DFT results

Q: What does vdW-DF2 give for A15 Mo3Ge (Pm-3n)?
A: The density of states within about 0.4 eV of the Fermi energy is 0.512 states/eV per atom.

Task: estimate the rigid-ion Morse (force field) result for Ca₂GeO₆Ti (No. 225).
Answer: polycrystalline longitudinal sound velocity 8.789 km/s, S-wave velocity of the polycrystalline material 5.034 km/s and θD from elastic constants 750.0 K